DFT results

Compound  Method  Remark  Result
amorphous (SiO2)0.726(B2O3)0.153(Al2O3)0.121  r2SCAN+rVV10  a learned potential made the glass; the cells have voids; this method failed its lab check; its conductivities tend to be low  κ_AF(600 K) 1.03 W m-1 K-1
amorphous (SnO2)0.734(Al2O3)0.146(In2O3)0.12  r2SCAN+rVV10  a learned potential made the glass; this method failed its lab check; its conductivities tend to be low  κ_AF(600 K) 0.973 W m-1 K-1
amorphous La0.36Si0.34Al0.3O1.32N0.23  r2SCAN+rVV10  a learned potential made the glass; this method failed its lab check; its conductivities tend to be low  κ_AF(100 K) 0.370 W m-1 K-1; κ_AF(150 K) 0.509 W m-1 K-1; κ_AF(200 K) 0.607 W m-1 K-1; κ_AF(250 K) 0.677 W m-1 K-1; κ_AF(400 K) 0.794 W m-1 K-1; κ_AF(500 K) 0.833 W m-1 K-1
amorphous In39Zn32Sn29 oxide  r2SCAN+rVV10  a learned potential made the glass; this method failed its lab check; its conductivities tend to be low  κ_AF(600 K) 0.898 W m-1 K-1
amorphous Ta64Hf36 oxide  r2SCAN+rVV10  a learned potential made the glass; this method failed its lab check; its conductivities tend to be low  κ_AF(100 K) 0.353 W m-1 K-1; κ_AF(150 K) 0.470 W m-1 K-1; κ_AF(200 K) 0.556 W m-1 K-1; κ_AF(250 K) 0.620 W m-1 K-1; κ_AF(400 K) 0.731 W m-1 K-1; κ_AF(500 K) 0.768 W m-1 K-1
amorphous Hf0.8Al0.15Zr0.05O1.24N0.46  r2SCAN+rVV10  a learned potential made the glass; this method failed its lab check; its conductivities tend to be low  κ_AF(600 K) 0.973 W m-1 K-1
amorphous B47C7N46 (at.%, 3.114 g/cc)  r2SCAN+rVV10  a learned potential made the glass; the glass is under strong stress; this method failed its lab check; its conductivities tend to be low  κ_AF(600 K) 3.49 W m-1 K-1
amorphous (Ta2O5)0.442(HfO2)0.45(Al2O3)0.109  r2SCAN+rVV10  a learned potential made the glass; this method failed its lab check; its conductivities tend to be low  κ_AF(100 K) 0.358 W m-1 K-1; κ_AF(150 K) 0.486 W m-1 K-1; κ_AF(200 K) 0.582 W m-1 K-1; κ_AF(250 K) 0.654 W m-1 K-1; κ_AF(400 K) 0.779 W m-1 K-1; κ_AF(500 K) 0.821 W m-1 K-1
amorphous SiO2–GeO2–P2O5 (83.3 mol% SiO2, 12.5 mol% GeO2, 4.2 mol% P2O5)  r2SCAN+rVV10  a learned potential made the glass; the cells have voids; this method failed its lab check; its conductivities tend to be low  κ_AF(100 K) 0.419 W m-1 K-1; κ_AF(150 K) 0.568 W m-1 K-1; κ_AF(200 K) 0.669 W m-1 K-1; κ_AF(250 K) 0.741 W m-1 K-1; κ_AF(400 K) 0.871 W m-1 K-1; κ_AF(500 K) 0.919 W m-1 K-1
amorphous As39Se21S40 (at.%)  r2SCAN+rVV10  a learned potential made the glass; this method failed its lab check; its conductivities tend to be low  κ_AF(100 K) 0.140 W m-1 K-1; κ_AF(150 K) 0.151 W m-1 K-1; κ_AF(200 K) 0.157 W m-1 K-1; κ_AF(250 K) 0.160 W m-1 K-1; κ_AF(400 K) 0.164 W m-1 K-1; κ_AF(500 K) 0.165 W m-1 K-1
amorphous Hf84Mg16 oxynitride with 49% N  r2SCAN+rVV10  a learned potential made the glass; this method failed its lab check; its conductivities tend to be low  κ_AF(100 K) 0.395 W m-1 K-1; κ_AF(150 K) 0.535 W m-1 K-1; κ_AF(200 K) 0.644 W m-1 K-1; κ_AF(250 K) 0.726 W m-1 K-1; κ_AF(400 K) 0.860 W m-1 K-1; κ_AF(500 K) 0.901 W m-1 K-1
amorphous (Al2O3)0.6(SrO)0.4  r2SCAN+rVV10  a learned potential made the glass; this method failed its lab check; its conductivities tend to be low  κ_AF(600 K) 1.13 W m-1 K-1
amorphous Ge44Te50Se6  r2SCAN+rVV10  a learned potential made the glass; this method failed its lab check; its conductivities tend to be low  κ_AF(600 K) 0.162 W m-1 K-1
amorphous SiO2–P2O5 (90.7 mol% SiO2, 9.3 mol% P2O5)  r2SCAN+rVV10  a learned potential made the glass; this method failed its lab check; its conductivities tend to be low  κ_AF(600 K) 1.05 W m-1 K-1
amorphous Sb22Ge20Se31Te27  r2SCAN+rVV10  a learned potential made the glass; this method failed its lab check; its conductivities tend to be low  κ_AF(600 K) 0.154 W m-1 K-1
amorphous Ge40Te43S17  r2SCAN+rVV10  a learned potential made the glass; this method failed its lab check; its conductivities tend to be low  κ_AF(100 K) 0.137 W m-1 K-1; κ_AF(150 K) 0.144 W m-1 K-1; κ_AF(200 K) 0.147 W m-1 K-1; κ_AF(250 K) 0.148 W m-1 K-1; κ_AF(400 K) 0.150 W m-1 K-1; κ_AF(500 K) 0.150 W m-1 K-1
amorphous Ge26As5Te44Se25 (at.%)  r2SCAN+rVV10  a learned potential made the glass; this method failed its lab check; its conductivities tend to be low  κ_AF(600 K) 0.129 W m-1 K-1
amorphous Sb57Ga5Se38  r2SCAN+rVV10  a learned potential made the glass; this method failed its lab check; its conductivities tend to be low  κ_AF(600 K) 0.159 W m-1 K-1
amorphous Sb18Ge5S58Te19  r2SCAN+rVV10  a learned potential made the glass; this method failed its lab check; its conductivities tend to be low  κ_AF(600 K) 0.165 W m-1 K-1
amorphous (ZnO)0.454(GeO2)0.309(WO3)0.206(In2O3)0.031  r2SCAN+rVV10  a learned potential made the glass; this method failed its lab check; its conductivities tend to be low  κ_AF(600 K) 0.653 W m-1 K-1
amorphous Sb22Se78 (at.%)  r2SCAN+rVV10  a learned potential made the glass; this method failed its lab check; its conductivities tend to be low  κ_AF(600 K) 0.142 W m-1 K-1
amorphous (Al2O3)0.204(HfO2)0.395(SiO2)0.331(Sc2O3)0.07  r2SCAN+rVV10  a learned potential made the glass; this method failed its lab check; its conductivities tend to be low  κ_AF(600 K) 0.982 W m-1 K-1
amorphous Ge16Si13As29Te42 (at.%)  r2SCAN+rVV10  a learned potential made the glass; this method failed its lab check; its conductivities tend to be low  κ_AF(100 K) 0.121 W m-1 K-1; κ_AF(150 K) 0.126 W m-1 K-1; κ_AF(200 K) 0.128 W m-1 K-1; κ_AF(250 K) 0.129 W m-1 K-1; κ_AF(400 K) 0.131 W m-1 K-1; κ_AF(500 K) 0.131 W m-1 K-1
amorphous Si30Te70 oxide  r2SCAN+rVV10  a learned potential made the glass; this method failed its lab check; its conductivities tend to be low  κ_AF(600 K) 0.614 W m-1 K-1